DFT results

When CaGeO3 wollastonite [P-1, No. 2] is calculated with r2SCAN with independent particles and HSE06's gap, at long wavelengths, the independent-particle birefringence Δn in the long-wavelength limit is 0.043 and the static refractive index in the independent-particle approximation is 1.68.